crystal & symmetry & case & measured & method & result \\
\hline
Ba3In2P4 & C2/c & - & - & r2SCAN+rVV10 & density 4.72 g/cm³; energy above competing phases -24 meV/atom; cohesive energy 3.93 eV/atom \\
anatase titanium dioxide & I4_1/amd & - & density 3.87 g/cm³ (anatase), cohesive energy 6.5625 eV per atom (anatase, 0 K) & r²SCAN & density 3.88 g/cm³; energy above competing phases -151 meV/atom; cohesive energy 6.78 eV/atom \\
WS7F48 & Im-3m & - & - & r2SCAN+rVV10 & density 2.77 g/cm³; energy above competing phases 19 meV/atom; cohesive energy 3.31 eV/atom \\
Sc4Bi3Se & Cmmm & - & - & r²SCAN & density 7.22 g/cm³; energy above competing phases 46 meV/atom; cohesive energy 4.24 eV/atom; states at Fermi level 0.34 per eV per atom \\
SrPd2Zn2 & I4/mmm & - & - & r²SCAN & density 7.20 g/cm³; energy above competing phases 50 meV/atom; cohesive energy 3.15 eV/atom; states at Fermi level 0.30 per eV per atom \\
UZnGe2 & P4/mmm & - & - & r²SCAN & density 9.80 g/cm³; energy above competing phases -5 meV/atom; cohesive energy 4.00 eV/atom; states at Fermi level 0.40 per eV per atom \\
Au32C & Pm-3m & NM calculation & - & r²SCAN & density 18.33 g/cm³; cohesive energy 3.41 eV/atom; states at Fermi level 0.344 per eV per atom \\
Hf5Ir3 & P6_122 & - & - & r²SCAN & density 16.08 g/cm³; energy above competing phases 4 meV/atom; cohesive energy 7.52 eV/atom; states at Fermi level 0.80 per eV per atom \\
perovskite dysprosium orthogallate & - & - & - & r²SCAN & density 8.48 g/cm³; energy above competing phases 25 meV/atom \\
AgIrTe4 & P2_1/c & - & - & r²SCAN & density 8.78 g/cm³; energy above competing phases 36 meV/atom; cohesive energy 3.36 eV/atom; states at Fermi level 0.20 per eV per atom \\
Pt2Au3 & R-3m & - & - & r2SCAN+rVV10 & density 19.98 g/cm³; energy above competing phases 17 meV/atom; cohesive energy 4.66 eV/atom; states at Fermi level 0.43 per eV per atom \\
Sc32GeSb31 & Im-3m & - & - & r²SCAN & density 5.81 g/cm³; energy above competing phases 454 meV/atom; cohesive energy 3.97 eV/atom; states at Fermi level 0.77 per eV per atom \\
Pb2Te3 & C2/c & - & - & r2SCAN+rVV10 & density 7.78 g/cm³; energy above competing phases 78 meV/atom; cohesive energy 3.06 eV/atom \\
Ti4Ga5Sn & P4/m & - & - & r²SCAN & density 6.73 g/cm³; cohesive energy 4.06 eV/atom; states at Fermi level 0.38 per eV per atom \\
Hf2NbC3 & P-3m1 & - & - & r2SCAN+rVV10 & density 11.24 g/cm³; energy above competing phases 0 meV/atom; cohesive energy 8.20 eV/atom; states at Fermi level 0.24 per eV per atom \\
Y5AuSe4 & I4/m & - & - & r²SCAN & density 6.48 g/cm³; energy above competing phases 4 meV/atom; cohesive energy 5.25 eV/atom; states at Fermi level 0.27 per eV per atom \\
Hg2Cd2ZnSe5 & I-4m2 & - & - & r2SCAN+rVV10 & density 6.60 g/cm³; energy above competing phases 23 meV/atom; cohesive energy 2.47 eV/atom \\
Sc4GeTe3 & Pm-3m & - & - & r2SCAN+rVV10 & density 5.49 g/cm³; energy above competing phases 87 meV/atom; cohesive energy 4.77 eV/atom; states at Fermi level 0.42 per eV per atom \\
BaAs3 & C2/m & - & - & r²SCAN & density 5.35 g/cm³; energy above competing phases -18 meV/atom; cohesive energy 3.43 eV/atom; states at Fermi level 0.05 per eV per atom \\
Ca4Se3 & R-3m & - & - & optB86b-vdW & density 3.33 g/cm³; energy above competing phases 49 meV/atom; states at Fermi level 0.17 per eV per atom \\
La2InO2 & I4/mmm & - & - & r2SCAN+rVV10 & density 6.03 g/cm³; energy above competing phases 36 meV/atom; cohesive energy 6.04 eV/atom \\
Y3Si2 & P4/mbm & - & - & r²SCAN & density 4.49 g/cm³; energy above competing phases 29 meV/atom; cohesive energy 5.12 eV/atom; states at Fermi level 0.50 per eV per atom \\
calcium fluoride & Fm-3m & - & density 3.2 g/cm³ (fluorite), cohesive energy 370.6 kcal/mol & r²SCAN & density 3.22 g/cm³; energy above competing phases -1359 meV/atom; cohesive energy 5.53 eV/atom \\
CsRu2S2 & I4/mmm & - & - & r²SCAN & density 6.13 g/cm³; energy above competing phases -22 meV/atom; cohesive energy 4.54 eV/atom; states at Fermi level 0.26 per eV per atom \\